Computed values

| Compound | Space group | Theory | net magnetic moment μ [μB/atom] |
|---|---|---|---|
| K<sub>2</sub>Ni<sub>2</sub>TeO<sub>6</sub> | #63 | r²SCAN+U | 0.00 |